Compound & Symmetry & Case & Method & Calculated VBM–CBM gap [eV] & observed \\
\hline
TiO2 & P6222 & - & DFT (PBEsol) & 3.41 & TiO2 (anatase, I41/amd): band gap = 3.18 eV \\
GeSb2Te4 & - & 2D sheet, both in-plane lattice constants changed by -0.75% & HSE06@PBE & 0.75 & - \\
Al3B5N8 & Pmm2 & 1 GPa & HSE06 hybrid DFT & 4.17 & - \\
1T-NbTe2 & P-3m1 & - & PBE+D2 & 0.00 & NbTe2 (phase not stated): band gap = 0 eV (metallic, no gap) \\